r2SCAN+rVV10//rev-vdW-DF2 run on MoO2Br2* + Si* → MoO2Br* + SiBr* on Si-terminated Mo3Si(110) (remark: the same calculation in rev-vdW-DF2 missed its lab check; the saddle has no imaginary mode on a rigid slab; the barrier may be too low, as DFT didn't follow the whole path) finished: Ea relative to separately adsorbed reactants = 0.94 eV